Computed values

Formula & Case & Method & Remark & Result \\
\hline
amorphous InGaZnO4 with a low mass density of 5.24 g cm⁻³ & O atom (of a hydroxyl; neighbours Zn at 1.97 Å (which has 5 O), In at 2.14 Å (6 O); H at 0.978 Å; 0.98 Å from the defect) at interstitial H (charge -1; as a hydroxyl; nearest metals Zn at 2.5 Å, In at 2.7 Å, In at 2.9 Å, Zn at 3.0 Å and In at 3.4 Å) & HSE06 ΔSCF on r2SCAN geometries & a learned potential made the glass; the structure isn't a minimum in HSE06; it may ionize in a larger cell; metals trap two of the electrons, and in HSE06 such forms are almost never as stable as charge +1; without the cell's charged background, about 0.2 eV higher per unit of positive charge & ΔEB(O 1s) with respect to the pristine-film O average 0.00 eV \\
methylated amorphous SiO2 (a model of SiOCH), with 2.8 Si-CH3 and 1.4 OH per nm², carrying the product of O-H* + Ru(EtCp)2 → O-Ru(EtCp)* + EtCpH & H2 adsorbed, simulation cell cross-section 1.45 nm² & transition-state theory on optB88-vdW//r2SCAN+rVV10 & not checked against measurements; one patch of a glass that a learned potential made; the precursor's own reaction is doubtful; the slab may have a lower form & Arrhenius E_des for intact molecular desorption at 250 °C 0.31 eV; base-10 logarithm of the rate constant for desorption of the intact molecule in s⁻¹ at 150 °C 11.5; base-10 logarithm of the rate constant for desorption of the intact molecule in s⁻¹ at 250 °C 12.2; base-10 logarithm of the rate constant for desorption of the intact molecule in s⁻¹ at 350 °C 12.7; base-10 logarithm of the rate constant for desorption of the intact molecule in s⁻¹ at 450 °C 13.1 \\